DFT results

| Formula | Symmetry | Theory | Remark | Energy relative to the P6422 structure [meV/atom] |
|---|---|---|---|---|
| TaAl2 | Pnma | OFR2 | doubtful: it includes the strain energy of another functional's geometry | -228.8 |